DFT results

At the r²SCAN level, Si substituting for Al at the Σ3 (111)[1-10] symmetric tilt grain boundary in CsCl-type RuAl (1.62 solute atoms per nm²) (remark: the solute's site lies off the boundary plane) shows a minimum Si-Ru distance of 2.40 Å, a minimum Si-Al distance of 3.00 Å, a Bader charge on the silicon solute of 0.63 e and a grain boundary expansion relative to the clean boundary, measured along the boundary normal of 0.00 Å.